1. Mo self-diffusion along the Σ5 (210)[001] symmetric tilt grain boundary in bcc Mo: r²SCAN (remark: this method missed its lab check) VFE of Mo 0.65 eV
2. gas-phase reaction Mg(acac)2(SMe2) → Mg(acac)2 + Me2S, acac: acetylacetonato: CCSD(T)//PBE0-D3(BJ) (remark: not checked against measurements) bond-breaking enthalpy at 298 K 35.5 kJ mol⁻¹
3. Ta(110) with Sb in a quarter of its top layer: r²SCAN+rVV10 (remark: the added element's arrangement is assumed) surface d-band centre of Ta, referenced to the Fermi energy 1.04 eV
4. Al-terminated Al3Ta(110) surface with one Al atom at 5.3 Å depth replaced by C, carbon relaxes away from the ideal site: rev-vdW-DF2 (remark: this method missed its lab check on pure metals) substitutional incorporation energy (C supplied by gaseous CH4 minus 2 H2, displaced Al going to crystalline Al) 3.75 eV
5. nonpolar o-phase (Pbcn) Hf0.5Zr0.5O2 (100) film with 6 layers of metal ions and vacuum on both sides, 4.9 x 5.7 x 5.2 Å reference cell for hkl, interleaved Hf and Zr planes, top and bottom surfaces each with 2 H2O adsorbed per 30 Å² cell: r²SCAN+rVV10 (remark: this method missed its lab check) surface energy (mean of both faces, relative to the crystal and free H2O at 0 K) -0.02 J/m^2, average adsorption energy E_ads per H2O molecule, referenced to the clean slab (negative if favourable) -2.108 eV
6. clean α-Al2O3(0001) surface, surface O atom (bonded to 3 Al, and to Ga of the adsorbate; level with the adsorbate-free surface's top heavy atom) beside intact adsorbed GaMe3, 0.73 nm⁻² coverage: HSE06 ΔSCF on r²SCAN+rVV10 geometries (remark: its lab check passed, but had no case like this; at best metastable, as a reacted form is lower) O 1s core-electron binding energy (CEBE) from the adsorbate-free substrate's vacuum level on a scale anchored to one measured line 535.96 eV, ΔBE(O 1s) vs. the substrate peak 0.73 eV
7. Si0.5Ge0.5(100)-(2×1), with one Cl on each dimer atom, etch step (*Ge)(*Si)SiCl2 + HCl(g) → (*Si)SiCl3 + *GeH (HCl breaking the Si-Ge back bond; once the site has reacted with 1 HCl), 1.22 nm² cell: r²SCAN+rVV10 (remark: includes the strain of a crowded layer; one random arrangement of the alloy; other bonds change too) ZPE(product) − ZPE(separated reactants) 0.03 eV
8. bond scission in SiBr2I2* yielding SiBrI2* + Br* on Si-terminated TiSi(210) (axes chosen so that b < c < a): harmonic transition-state theory on r²SCAN+rVV10//rev-vdW-DF2 (remark: the same calculation in rev-vdW-DF2 missed its lab check on barriers; an adsorbate has partly split; an earlier saddle may be higher; it probably has a faster way to split; the saddle is mainly another motion than the bond's breaking) log₁₀ of the forward rate constant kf (s⁻¹) at 200 °C 10.8, log₁₀ of the forward rate constant kf (s⁻¹) at 300 °C 11.1, log₁₀ of the forward rate constant kf (s⁻¹) at 400 °C 11.3
9. Ru [P6_3/mmc, No. 194], substitutional Li solute on the Ru site at a coherent (10-12) twin boundary: r²SCAN q_Bader(Li), tighter site in the fault plane 0.82 e, distance from Li to its nearest atom, on the tighter site in the fault plane 2.511 Å, Bader charge of Li far from the fault 0.83 e, distance between Li and its closest neighboring atom, far from the fault 2.647 Å, relaxation volume far from the fault -1.2 Å^3
10. silyl-transfer reaction SiHCl3 + SiH4 → SiH3SiCl3 + H2 in the gas phase: transition-state theory with Eckart tunneling on CCSD(T)//ωB97X-D3(BJ) (remark: not checked against measurements) common logarithm of the high-pressure limiting rate coefficient in cm³ molecule⁻¹ s⁻¹ at 100 °C -55.0, common logarithm of the high-pressure limiting rate coefficient in cm³ molecule⁻¹ s⁻¹ at 200 °C -46.3, common logarithm of the high-pressure limiting rate coefficient in cm³ molecule⁻¹ s⁻¹ at 300 °C -40.5, common logarithm of the high-pressure limiting rate coefficient in cm³ molecule⁻¹ s⁻¹ at 400 °C -36.4
11. Si2ON2 [Cmc21], Bi on Si's site: r²SCAN with HSE06 band edges (remark: a further charge may be stable; this method missed its lab check) q_max (stable charge states) 1 e, lower limit of the stable charge states -4 e
12. amorphous indium-gallium oxide (3:1 In:Ga), H atom (neighbours In at 1.90 Å (which has 5 O), In at 1.97 Å (4 O); nearest O at 2.40 and 2.53 Å) at interstitial H (charge -1; as H on metal; nearest metals In at 1.9 Å, In at 2.0 Å, In at 3.2 Å, In at 3.4 Å and In at 3.5 Å): r²SCAN (remark: such values missed their lab check, which had only other elements; a learned potential made the glass; usually not the lowest form at this charge; the sign means little, as η is near 1) C_Q(²H) 0.032 MHz, quadrupole asymmetry parameter η 0.94
13. W [Im-3m, No. 229], fully relaxed (110)[1-10] shear deformation: GGA-PBEsol true stress in shear at 1.4% strain 2.39 GPa, true stress in shear at 3.5% strain 5.88 GPa, true stress in shear at 7% strain 11.3 GPa, true stress in shear at 10.5% strain 16.0 GPa, true stress in shear at 14% strain 19.0 GPa, true stress in shear at 16.5% strain 19.6 GPa
14. surface reaction Al(CH2CHCH2)I_ads → Al(CH2CHCH2)_ads + I_ads on CoAl(110), Al/Co termination: rev-vdW-DF2 (remark: this method missed its lab check) activation energy (Ea) relative to the adsorbed reactant state 0.08 eV
15. Pt2Al3 [P-3m1], Al vacancy, site of multiplicity 1 and symmetry -3m.: r²SCAN + dilute-defect thermodynamics (remark: this method missed its lab check on diffusion in compounds) Arrhenius formation energy at 300 °C at exact stoichiometry 1.72 eV, effective defect formation energy E_f,eff from the local Arrhenius slope of concentration at 300 °C, off-stoichiometric with 0.2 at.% excess Al 2.46 eV, effective defect formation energy E_f,eff from the local Arrhenius slope of concentration at 300 °C, off-stoichiometric with 0.2 at.% excess Pt 0.73 eV
16. water attack on the SiN_x model cluster Si(NH2)3-NHSi(NH2)3 in the aqueous phase with rupture of the Si–N bond, model with 3 extra explicit waters, reacting associatively in pure water: LC-ωPBE-D3(BJ)/SMD//B3LYP-D4 (remark: this method missed its lab check; ωB97M-V's Si-N barriers are far below those from measured etch rates) effective activation Gibbs energy at 25 °C (maximum rise above the lowest preceding minimum, reactants included) 69.0 kJ mol⁻¹, log10(k_Eyring/s⁻¹) per bond at 25 °C in pure water 0.7
17. amorphous SiO2 with a surface OH concentration of 4.1 × 10¹⁴ cm⁻², etch step (*O)SiF3 + CF2(g) → SiF3-CF2-*O (CF2 inserting into the Si-O back bond; once the site has reacted with 2 HF), initial Si site coordination: 3 F at 1.56/1.57/1.57 Å + 1 O at 1.60 Å, A_cell = 1.45 nm²: RPBE//r²SCAN+rVV10 (remark: r2SCAN+rVV10 missed its lab check on barriers; one patch of a glass that a learned potential made; one site of one small amorphous model; the surface is metastable, as it has a lower form) activation barrier relative to the adsorbed state 0.76 eV, ETS relative to the separated reactants 0.71 eV, reverse activation energy 1.21 eV
18. Ni(cyclo[CCHCHCHCH])(CH2CHCH2) adsorbed on Al/Ni-terminated NiAl(110): RPBE//rev-vdW-DF2 (remark: the same calculation in rev-vdW-DF2 missed its lab check) E_f [reference phases: Ni(s), CH4(g), H2(g)] 11.13 eV
19. Ir [Fm-3m, No. 225], I–vacancy complex, I adjacent to 12 Ir: r²SCAN shortest I-Ir interatomic distance 2.79 Å, off-centre distance of iodine from the closest ideal iridium site (vacated) 0.00 Å
20. gaseous SbCl, name: antimony monochloride: ωB97M-V without VV10//ωB97X-D3(BJ) (remark: not checked against measurements) isotropic static electronic polarizability 8.45 Å^3
21. amorphous indium gallium zinc oxide with an atomic ratio of In:Ga:Zn = 3:1:2, Zn atom (bonded to 4 O; 3.82 Å from the defect) at an O vacancy (charge +2; the missing O was bonded to 1 In, 2 Ga and 1 Zn; nearest metals Zn at 2.0 Å, In at 2.1 Å, Ga at 2.2 Å, Ga at 2.3 Å and In at 3.7 Å): r²SCAN (remark: not checked against measurements; a learned potential made the glass; includes a lasting rearrangement of the glass; without the cell's charged background, about 0.2 eV higher per unit of positive charge; with the core hole its sign may differ) initial-state chemical shift of the Zn 1s binding energy from its mean in the defect-free film -0.11 eV, initial-state ΔBE(Zn 1s) vs. the same atom without the defect 0.15 eV
22. gaseous ScH2(OH), name: dihydrido(hydroxo)scandium: ωB97X-D3(BJ) E_ZPE 0.594 eV, harmonic wavenumber of the lowest-frequency vibration 170 cm⁻¹, highest harmonic vibrational frequency 4001 cm⁻¹
23. one added water molecule (whole or as two hydroxyls) in amorphous In-Ga oxide (In:Ga = 1:1), charge 0, as two hydroxyls, with O bonded to In at 2.16 Å, In at 2.31 Å, In at 2.50 Å, and O bonded to Ga at 1.95 Å, In at 2.35 Å, In at 2.38 Å: r²SCAN (remark: a learned potential made the glass) highest defect-mode frequency in the harmonic, fixed-host approximation 3740 cm⁻¹, mean Bader charge on those oxygen atoms -1.28 e
24. gaseous PO, name: phosphorus monoxide: ωB97X-D3(BJ) d(P–O) 1.473 Å